Calculated properties

reduced-density amorphous InGaZnO4 (ρ = 4.75 g cm⁻³), O atom (bonded to 4 Zn; 3.78 Å from the defect) at interstitial H (charge +1; as a hydroxyl; nearest metals In at 2.6 Å, In at 2.7 Å, Zn at 3.0 Å, Zn at 3.6 Å and Zn at 3.8 Å)
functional: DFT (r2SCAN)
remark: such values missed their lab check; a learned potential made the glass
oxygen-17 quadrupolar coupling C_Q: 1.82 MHz
ηQ: 0.11

O*-assisted transformation of Mo(acac)3* into Mo(CH3C(O)CC(CH3)O)(acac)2* and OH* on Mo(110), acac: acetylacetonate
functional: harmonic transition-state theory on rev-vdW-DF2
remark: this method missed its lab check on barriers; the barrier may be too low, as DFT didn't follow the whole path
log10 of the forward rate constant in s⁻¹ at 200 °C, per site at unit coverages: -4.7
log10 of the forward rate constant in s⁻¹ at 300 °C, per site at unit coverages: -1.7
log10 of the forward rate constant in s⁻¹ at 400 °C, per site at unit coverages: 0.4
log10 of the backward rate constant in site⁻¹ s⁻¹ at 300 °C and unit coverages: 4.8

AlF3 adsorbed on the α-cristobalite SiO2 (101) surface (4.9 single silanols nm⁻²), molecular adsorption, coverage 0.61 nm⁻²
functional: r2SCAN+rVV10
minimum Al-O distance between adsorbate Al and surface O: 1.88 angstrom
minimum H-bond length, surface O-H···F (H···acceptor distance): 1.75 angstrom
maximum adsorption-induced Al–F bond length change: 0.044 angstrom

TiO2 in its anatase form, +2% biaxially strained (101) film, C2/m structure, axes as in the parent anatase cell
functional: DFT (LDA)
remark: the same calculation in r2SCAN+rVV10 missed its lab check; r2SCAN+rVV10 missed a lab check of how strain shifts anatase's soft mode
soft TO mode frequency for E ∥ a: 269 cm-1
soft TO mode frequency for E ∥ b: 192 cm-1
soft-mode frequency ωs in the c direction: 335 cm-1
soft-mode dielectric strength normalised to the sum over all polar phonons (E ∥ a): 0.69
soft-mode fraction of the ionic dielectric constant along b: 0.90
ratio of the soft-mode dielectric strength to the ionic permittivity along c: 0.98

Rh2Si in #62, (102) face, outer planes as cut: Si/Rh/Rh/Rh at depths of 0.0/0.2/0.7/1.1 Å, axes: 5.5 × 3.9 × 7.4 Å
functional: rev-vdW-DF2
remark: not checked against measurements
surface formation energy (at mid-range chemical potentials): 2.77 J m⁻²
surface formation energy (Si-poor limit): 2.62 J m⁻²
surface formation energy (Si-rich limit): 2.91 J m⁻²

adsorbate-free Si(100) with buckled Si-Si dimers in a p(2×2) arrangement, C atom (in C6H15O3Si; bonded to 3 H and C; one of 3 alike) of reacted Si(OEt)4 (split into C6H15O3Si (on Si) and C2H5O (on Si)), adsorbate coverage of 0.85 per nm²
functional: PBEsol ΔSCF on r2SCAN+rVV10 geometries
remark: not checked against measurements; other products may be lower
core-level C 1s binding-energy shift (relative to C bonded to 3 H and C in gaseous Si(OEt)4): -0.34 eV

polar orthorhombic (Pca21) ZrO2 with Al on 3.12% of the cation sites and Ta on 3.12% of the cation sites, unstressed, one Zr30AlTaO64 SQS, uniform polarization inversion, polar → tetragonal → reversed polar
functional: DFT (LDA)
remark: not checked against measurements
polarization switching barrier: 30.4 meV per formula unit
ΔE(reversed − initial), same dopant site occupancy: 0.2 meV per formula unit
Ps along c (ΔP/2): 54.3 μC/cm²

hydrogenated amorphous silicon nitride (SiN:H) with 20% H (modelled as Si44N62H26), one N2 molecule, at one cell's bottleneck, in a ring of 8 Si and 8 N atoms, centred 1.37 Å from the nearest atom of the undisturbed glass, closest contact N to H 2.02 Å
functional: rev-vdW-DF2 on r2SCAN+rVV10 geometries
remark: not checked against measurements; the glass is a bond-switching model; for the intact gas, which may also react with the glass
bottleneck energy of the easiest permeation path through the glass, relative to the permeant in vacuum: 2.18 eV
diffusion energy barrier ΔE_diff (top of the easiest pathway through the glass, with the lowest-energy site as zero): 2.00 eV

adlayer of EtCp on Ni-terminated δ-Ni2Si(100) (axes b < a < c), 1.57 nm² of surface per periodic cell
functional: r2SCAN+rVV10//rev-vdW-DF2
remark: not checked against measurements; lies above a mixture of thinner and denser layers in rev-vdW-DF2
mean energy of formation per adsorbate from CH4(g) and H2(g) at 3.2 per nm²: 6.96 eV

clean Ru(0001), (diisopropylamino)silane adsorbed, cell footprint 1.01 nm²
functional: r2SCAN+rVV10
remark: a lower, reacted state exists
shortest H–Ru distance between the molecule and the surface (H in the molecule, Ru in the surface): 1.97 angstrom
adsorption-induced elongation of the molecule's longest-stretched C-H bond: 7 %
Q_Bader(adsorbate): 0.05 e

hydroxylated α-Al2O3(1-102), with 4.1 terminal OH and 4.1 bridging OH per nm², recoil ejection of OH from the surface, recoil: 6.946 eV to whole OH, direction: outward normal, surface attachment: 1 O-Al bond, depth of group's O below highest atom: 0.75 Å, cell: 1.22 nm², temperature: 0 K, one trajectory
functional: r2SCAN molecular dynamics
maximum slab-atom displacement d_max as the OH clears the surface: 0.37 angstrom

adsorbed ruthenium cluster of 2 atoms on clean RuO2(110), lowest-energy structure found, unreacted with the surface
functional: RPBE
remark: the same calculation in r2SCAN+rVV10 missed its lab check; rests on an intact structure that is metastable against reacting with the surface; the slab's magnetism may be an artefact
binding energy per atom relative to isolated adatoms (positive = bound): 0.65 eV
energy to remove one atom from the cluster as an isolated adatom: 1.31 eV
E_f/atom, referenced to the bulk metal: 2.30 eV
E_bind per atom, free-atom reference (positive = stable): 3.67 eV

amorphous HfO2 surface with an OH density of 6.7 nm⁻², H2O adsorbed on a full inhibitor layer of acetylacetone (enol) (bound by Hacac + OH* → C5H7O2* + H2O; 3.3 per nm²), supercell area 1.19 nm², p_gas = 10 Pa
functional: transition-state theory on HSE06-D3(BJ)//r2SCAN+rVV10
remark: r2SCAN+rVV10 missed its lab check on layers' densities and losses; one patch of a glass that a learned potential made
lg θeq for molecular adsorption at 250 °C, with no reactions considered: -4.8

amorphous Al2O3 on amorphous InGaZnO4, In atom (bonded to 5 O at 2.00 to 2.43 Å; 2.1 Å from the defect's centre; 1.1 Å into the amorphous InGaZnO4 from the interface) at an O vacancy (charge +2; 0.4 Å into the amorphous Al2O3 from the interface) in a stack
functional: PBEsol ΔSCF on HSE06 geometries
remark: atoms' shifts narrowly missed their lab check; one small model of the interface; includes a wider rearrangement of the stack; atoms move off their sites
In 3d core-level shift relative to the same atom in the defect-free structure: -0.01 eV
In 3d ΔBE, initial-state part (with defect minus without, same atom): -0.01 eV
core-hole screening contribution to the In 3d shift with respect to the same atom in the absence of the defect: 0.00 eV

gas-phase reaction InMe2Et → InHMe2 + C2H4
functional: PBE0-D3(BJ)
remark: not checked against measurements
one-step activation enthalpy at 298 K: 146.9 kJ mol⁻¹
one-step activation entropy at 298 K and 1 bar: -35 J/(mol K)

polar Pca2₁ phase of Hf0.5Zr0.5O2 with 3.12 cat.% Ti, zero pressure, one Zr16Hf15TiO64 SQS
functional: DFT (LDA)
mean strain-clamped static permittivity, electronic plus ionic: 23.7
static relative permittivity εr along the long axis a at constant strain: 21.0
low-frequency dielectric constant along [010], clamped cell: 26.2
clamped static relative permittivity along the polar axis c: 23.9

Cp adsorbed on Si-terminated CoSi2(111) precovered with 2.0 Co(Cp) per nm², 1.49 nm² cell
functional: rev-vdW-DF2
remark: this method missed its lab check on clean surfaces; the clean surface's cell may differ in width
change in E_ads with respect to the pristine surface (positive = less strongly bound): 0.36 eV

an SnS-type monolayer of SnTe, at +2% biaxial strain, uniform polarization reversal at fixed lattice
functional: DFT-PBEsol
remark: not checked against measurements
switching energy barrier: 0.53 meV per 4-atom cell

decomposition of CH3CH2CHC* into CH3CHCHC* and H* over Ni/Si-terminated NiSi(010) (lattice constants ordered b < a < c)
functional: optB88-vdW//rev-vdW-DF2
remark: the same calculation in rev-vdW-DF2 missed its lab check
Ea from the adsorbed reactant: 0.78 eV

O vacancy in a stack of amorphous SiO2 sandwiched between W(110) electrodes, with an excess of 1.8 O per nm², 1.7 Å from the outermost atomic plane of the electrode at interface 2, coordinated by 1 Si and 2 W, 8.8×10¹³ cm⁻²
functional: LAK
remark: one site in one model; includes a wider rearrangement of the stack; only its sign was checked against measurements
electron injection barrier shift (positive = EWF increase): 0.09 eV

one Y atom on substrate-free monolayer 1H-MoSe2 with one vacant Mo site
functional: rev-vdW-DF2 on r2SCAN+rVV10 geometries
remark: not checked against measurements; leaving the opening costs more
through-sheet diffusion barrier from the deepest site: 3.97 eV

non-crystalline In–Ga–Zn oxide with [In]:[Ga]:[Zn] = 3:1:2, In atom (with a share of the trapped electrons; neighbours O at 2.03, 2.17 and 2.17 Å; nearest metal In at 2.67 Å; 4.28 Å from the defect) at interstitial H (charge -1; as a hydroxyl; nearest metals Zn at 2.5 Å, Ga at 2.6 Å, Zn at 2.6 Å, Zn at 2.6 Å and In at 2.7 Å)
functional: HSE06 ΔSCF on r2SCAN geometries
remark: not checked against measurements; a learned potential made the glass; it may ionize in a larger cell; metals trap two of the electrons, and in HSE06 such forms are almost never as stable as charge +1; includes a lasting rearrangement of the glass; without the cell's charged background, about 0.2 eV higher per unit of positive charge
In 3d core-level binding energy shift relative to the In average in the defect-free film: -0.39 eV

oxidative addition reaction Ru(C6H6) + Si2H6 → Ru(C6H6)(SiH3)2 in the gas phase
functional: r2SCAN-D4//ωB97X-D3(BJ) (ωB97X-V for some structures)
remark: the same calculation in ωB97M-V missed its lab check on transition metals' reaction enthalpies; a species has a lower, rearranged form; the bond is only partly broken in the product; a species is a high-lying triplet, not what would really form
ΔrH(298 K): -182.2 kJ mol⁻¹

gas-phase reaction SeMe2 + H2O → SeMe(OH) + CH4
functional: PBE0-D3(BJ)
remark: not checked against measurements
ΔH_rxn at 298 K: 50.9 kJ mol⁻¹
reaction entropy at 298 K and 1 bar: 1 J/(mol K)

gas-phase reaction HfCp2Cl2 + cyclo[NHSiH2NHSiH2] → Hf(cyclo[NSiH2NHSiH2])CpCl2 + CpH, second reactant: a molecular model of a silazane ring of two Si; surface modeled: silicon nitride
functional: ωB97M-V//ωB97X-D3(BJ)
remark: not checked against measurements; a structure keeps a stray imaginary mode
ΔrH(298 K): 43.9 kJ mol⁻¹
Gibbs free energy of reaction at 100 °C and 1 bar: 34.7 kJ mol⁻¹
Gibbs free energy of reaction at 200 °C and 1 bar: 33.4 kJ mol⁻¹
Gibbs free energy of reaction at 300 °C and 1 bar: 32.2 kJ mol⁻¹
Gibbs free energy of reaction at 400 °C and 1 bar: 31.3 kJ mol⁻¹

ZnTe in #216, coherent (111) twin boundary, rotational twin, under 2% in-plane biaxial compression, one boundary per 36 Å
functional: HSE06 on r2SCAN geometries
remark: not checked against measurements
computed band gap of the unfaulted crystal: 2.285 eV

a-HfF4, reaction Hf* + 4 F* + 2 Si(CH3)3(OCH3)(g) → Hf vacancy + HfF2(OCH3)2(g) + 2 SiF(CH3)3(g) at a top Hf atom (originally bonded to 6 F), simulation cell with a 1.39 nm² cross-section parallel to the surface
functional: RPBE//r2SCAN+rVV10
remark: r2SCAN+rVV10 missed its lab check on which materials etch; one site of one small amorphous model
ΔE_rxn per atom removed (overall reaction): 0.39 eV

beta-Si3N4, defect pair of C incorporated on the N sublattice and P incorporated on the Si sublattice, charge +1, spin 1/2, on the N site with 3 Si at a mean 1.73 Å, about Cs symmetry, nucleus: C with 1 P at 1.74 Å and 2 Si at 1.84 to 1.85 Å, part of the defect and with the most spin
functional: r2SCAN on HSE06 geometries
remark: in a test radical the isotropic part was over 25% off the all-electron value
isotropic HFCC for ¹³C: 115 MHz
dipolar ¹³C hyperfine coupling constant T (A∥ = a_iso + 2T): 66.2 MHz

CH3OH* → CH3* + OH* on Ir(111) precovered with 13.6 F atoms/nm², 1.03 nm² of surface per periodic cell
functional: RPBE//rev-vdW-DF2
remark: not checked against measurements
ΔE_rxn (species adsorbed separately): 0.90 eV

gas-phase DI channel e⁻ + TaO2F → 2e⁻ + TaO2⁺ + F
functional: r2SCAN-D4//ωB97X-D3(BJ)
remark: not checked against measurements
Eth (thermochemical, 0 K): 14.71 eV

polar orthorhombic (Pca21) Hf0.5Zr0.5O2 with Y on 6.25% of the cation sites and compensating vacancies on 1.56% of the O sites, clamped to the polar phase's (001) plane at -3% biaxial strain, in its own lowest orientation, one quasi-random Hf15Zr15Y2O63 cell
functional: DFT (LDA)
remark: not checked against measurements
smallest of the three pseudocubic lattice parameters: 4.862 angstrom
middle pseudocubic lattice parameter: 5.051 angstrom
pseudocubic long-axis length: 5.272 angstrom

organosilicate glass (SiCOH) with CH2 as a quarter of its bridges (modelled as Si32C16O48H32), reaction Si-C + HCl → Si-Cl + H-C of one molecule with one Si-C bond, at one 1.9 Å bond picked for a low product, with the attacked Si bonded to 1 O and 3 C, and the leaving C to 2 H and 2 Si at angles of 108°, 109° and 117° to the bond
functional: transition-state theory on r2SCAN+rVV10
remark: not checked against measurements; the glass is a bond-switching model; no tunnelling or back reaction
base-10 logarithm of the ZPE-inclusive rate prefactor in s⁻¹ at 25 °C: 14.1
decadic logarithm of the rate coefficient in s⁻¹ for a molecule in the site neighbouring the bond at 400 °C: -3.6
log10 per-bond rate (s⁻¹, equilibrated with 1 bar of gas, 400 °C): -9.6
base-10 logarithm of the ZPE-inclusive rate prefactor in s⁻¹ at 400 °C: 13.5
decadic logarithm of the rate coefficient in s⁻¹ for a molecule in the site neighbouring the bond at 900 °C: 3.5
log10 per-bond rate (s⁻¹, equilibrated with 1 bar of gas, 900 °C): -2.9